ordered Sc0.4In0.4Al0.2N [C2/m, No. 12], (100) face, 4.6 Å thick; DFT-r2SCAN; mean distance to the nearest neighbour 2.081 Å; distance between the film's outermost nuclei 3.581 Å; shortest distance between two atoms 1.894 Å
MgZnSiO4 [Imma], In substituting for Si, 1 in 8; DFT (LDA) (remark: doubtful: it includes the strain energy of another functional's geometry); substitution energy 4.88 eV